HfAuIn (F-43m, #216) was studied in GGA-PBEsol, where its lowest zone-centre optic mode frequency (negative when imaginary) equals 139.8 cm^-1 and its n_e − n_o equals 0.000. Cu3AsSe4 (P-43m) was studied in DFT-LDA, where its lowest zone-centre optic mode frequency (negative when imaginary) equals 59.26 cm^-1. Within HSE, Ti2NbSi2 (P4/mbm, #127) (-3% [110] uniaxial strain) is found to have a lowest zone-centre optic mode frequency (negative when imaginary) of 122.9 cm^-1. RhIn2 (P4/mmm, #123) was studied in r²SCAN, where its lowest zone-centre optic mode frequency (negative when imaginary) equals 83.06 cm^-1. YAu3P (P4mm, #99) was studied in PET-OMat-S (machine-learned potential), where its lowest zone-centre optic mode frequency (negative when imaginary) equals 47.98 cm^-1. MgScPt (Cmcm) (-4.5% biaxial strain in the (001) plane, other dimensions held) was studied in GGA-PBEsol, where its lowest zone-centre optic mode frequency (negative when imaginary) equals 62.40 cm^-1. Within GGA-PBEsol, LiHfPtIn (F-43m, #216) is found to have a lowest zone-centre optic mode frequency (negative when imaginary) of 138.8 cm^-1, an average electronic part of the relative permittivity of 16.95, a mean κ_lat (T = 300 K) of 10.72 W m⁻¹ K⁻¹, a κ_l,avg (300 K, no isotope scattering) of 10.88 W m⁻¹ K⁻¹, an isotropically averaged refractive index n(λ → ∞) of 4.117 and a n_e − n_o of 0.000. Cs2Na2Mg4SbAs3 (I4mm) (-1.2% biaxial strain in the (001) plane) was studied in GGA-PBEsol, where its lowest zone-centre optic mode frequency (negative when imaginary) equals 53.06 cm^-1. Within HSE, MgCd2SeSTe (Cm, #8) (+1% (001) biaxial strain) is found to have a lowest zone-centre optic mode frequency (negative when imaginary) of 50.31 cm^-1. Within r²SCAN, Sc2AlN3 (I4/mmm, #139) (+1.5% [001] uniaxial strain) is found to have a lowest zone-centre optic mode frequency (negative when imaginary) of 73.85 cm^-1. Ag2Sn3 (P-3m1) was studied in rev-vdW-DF2, where its lowest zone-centre optic mode frequency (negative when imaginary) equals 39.46 cm^-1. V2Au (C2/m, #12) (-2.4% [001] uniaxial strain) was studied in GGA-PBEsol, where its lowest zone-centre optic mode frequency (negative when imaginary) equals 100.4 cm^-1.